With r2SCAN, we obtain for orthorhombic VNb3O8 (Cmmm) (uniaxial strain ∥ [001]: +2.4%) a cell parameter a of 6.656 Å, a b lattice parameter of 6.716 Å, a unit-cell parameter c of 6.216 Å, a density of 5.470 g/cm³, a mean nearest-neighbor separation of 2.001 Å and a minimum first-shell coordination distance d_min of V of 1.984 Å.
With CHGNet 0.3.0 (machine-learned potential), we obtain for monoclinic MnMgOS (Cm) a volume of 14.3 Å^3/atom.